| Compound | System | Theory | Remark | Energy relative to the rock-salt phase [meV per formula unit] |
|---|---|---|---|---|
| wurtzite MgO | stress-free | HSE06 on r²SCAN+rVV10 geometries | not checked against measurements; the wurtzite cell's phonons weren't tested | 102.7 |
| wurtzite MgO with 8 Be for Mg in 16 formula units | lowest arrangement found, stress-free | HSE06 on r²SCAN+rVV10 geometries | not checked against measurements; the rock-salt cell is probably only metastable; the rock-salt cell is far from its ideal form; the wurtzite cell's phonons weren't tested | -247.8 |
| wurtzite SrO | stress-free | r²SCAN+rVV10 | not checked against measurements; the wurtzite cell's phonons weren't tested | 214.8 |
| wurtzite MgO with 3 Be for Mg in 16 formula units | lowest arrangement found, stress-free | HSE06 on r²SCAN+rVV10 geometries | not checked against measurements; the wurtzite cell's phonons weren't tested | 10.1 |